First-principles data

subsurface B migration toward the (100) surface of Cu, 1.7 B atoms/nm², from its most stable site 2.15 to 4.3 Å deep to that up to 2.15 Å deep | RPBE on rescaled rev-vdW-DF2 geometries (remark: not checked against measurements; a whole plane shifted sideways, so it may depend on the slab's size) | overall activation energy (no ZPE): 0.62 eV
outward diffusion of S at the Si-terminated C49-TiSi2(021) surface, axes a < c < b, 1.2 S atoms/nm², from its most stable site 2.37 to 4.73 Å deep to that up to 2.37 Å deep | rev-vdW-DF2 (remark: not checked against measurements; the real surface would probably be partly covered by its own adatoms; metastable, as a structure with a displaced host atom lies over 1 eV lower) | overall activation energy (no ZPE): 1.02 eV | ZPE correction to E_a: -0.02 eV | prefactor of the rate constant at 300 °C: 7.2e+12 s⁻¹
fluorinated monoclinic ZrO2(-111), with 18.0 F per nm², ligand transfer F* + AlCl2(CH3) → Cl* + AlFCl(CH3), which hands Cl to a top Zr atom (originally bonded to 5 F and 3 O), 1.33 nm² cell | RPBE//r2SCAN+rVV10 (remark: r2SCAN+rVV10 missed its lab check on barriers; a higher saddle may lie on the way; a more strongly bound state lies off this path; the barrier may be largely the molecule's release from another site; the starting site has a lower form; the surface is metastable, as it has a lower form) | overall activation energy with desorption included, taken as the largest climb from any state to a later one: 0.34 eV
LaF3(0001) facet, ligand transfer F* + AlCl(CH3)2 → CH3* + AlFCl(CH3), which hands CH3 to a top La atom (originally bonded to 9 F; already with 1 CH3 in place of as many F), 1.33 nm² cell | r2SCAN+rVV10 (remark: this method missed its lab check on barriers; a higher saddle may lie on the way; a lower path may exist; the ligand ends on another atom) | overall activation energy with desorption included, taken as the largest climb from any state to a later one: 2.89 eV
LiF(100) facet, ligand transfer F* + SiI4 → I* + SiFI3, which hands I to a top Li atom (originally bonded to 5 F), 1.18 nm² cell | RPBE//r2SCAN+rVV10 (remark: r2SCAN+rVV10 missed its lab check on barriers; the product has a lower form) | overall activation energy with desorption included, taken as the largest climb from any state to a later one: 1.37 eV
outward diffusive transport of B at the mixed Al–Rh termination of RhAl(110), 1.3 B atoms/nm², from its most stable site 2.15 to 4.3 Å deep to that up to 2.15 Å deep | rev-vdW-DF2 (remark: not checked against measurements) | overall activation energy (no ZPE): 0.55 eV | ZPE correction to E_a: -0.03 eV | prefactor of the rate constant at 300 °C: 8.7e+12 s⁻¹
F diffusion away from the bulk at the Al-terminated NiAl(100) surface, 1.5 F atoms/nm², from its most stable site up to 2.15 Å deep to that on the surface | rev-vdW-DF2 (remark: not checked against measurements) | overall activation energy (no ZPE): 0.55 eV | ZPE correction to E_a: -0.02 eV | prefactor of the rate constant at 300 °C: 5.7e+12 s⁻¹
amorphous SiO2 with 4.1 OH per nm², reaction O-H* + (O)2SiH(NMe2)* → (O)3SiH* + HNMe2 (later ligand exchange; following O-H* + SiH(NMe2)3 → O-SiH(NMe2)2* + HNMe2 and then O-H* + O-SiH(NMe2)2* → (O)2SiH(NMe2)* + HNMe2; the grafted Si is bonded to two O of the surface), 1.45 nm² cell | RPBE//r2SCAN+rVV10 (remark: r2SCAN+rVV10 missed its lab check on barriers; may be largely strain; one patch of a glass that a learned potential made; the path ends above the lowest product, and the step's own rise may be far lower) | overall reaction barrier, maximum energy rise from any state to a subsequent state, including product desorption: 1.42 eV
S migration at Ti(0001) (toward the bulk), 1.9 S atoms/nm², from its most stable site on the surface to that up to 2.15 Å deep | BEEF-vdW on rescaled rev-vdW-DF2 geometries (remark: not checked against measurements; magnetic, but relaxed without spin; a whole plane shifted sideways, so it may depend on the slab's size) | overall activation energy (no ZPE): 1.76 eV
clean wurtzite ZnO(10-10) surface, etch step *OH + *OH → *O + H2O(g) (H2O forming from OH and a neighbouring OH; once the site has reacted with 2 HBr), 1.34 nm² cell | rev-vdW-DF2//r2SCAN+rVV10 (remark: not checked against measurements; a higher saddle may lie on the way; includes a rearrangement after desorption; the initial surface may have a lower form) | effective barrier (largest energy rise from an earlier to a later state along the pathway, including desorption): 2.02 eV
(0001) surface of α-Al2O3, hydroxylated with 15.3 bridging OH per nm², reaction O-H* + As(NMe2)3 → O-As(NMe2)2* + HNMe2 (first ligand exchange), 1.37 nm² cell | RPBE//r2SCAN+rVV10 (remark: r2SCAN+rVV10 missed its lab check on barriers; includes a rearrangement after desorption) | effective barrier with desorption included (largest climb from any state to a later one along the reaction path): 2.14 eV
β-ZrF4 (-111) facet, ligand transfer F* + Al(C2H5)3 → C2H5* + AlF(C2H5)2, which hands C2H5 to a top Zr atom (originally bonded to 6 F), 1.80 nm² cell | ωB97M-V//r2SCAN+rVV10 (remark: r2SCAN+rVV10 missed its lab check on barriers; a higher saddle may lie on the way; a lower path may exist; a more strongly bound state lies off this path) | overall activation energy with desorption included, taken as the largest climb from any state to a later one: 1.17 eV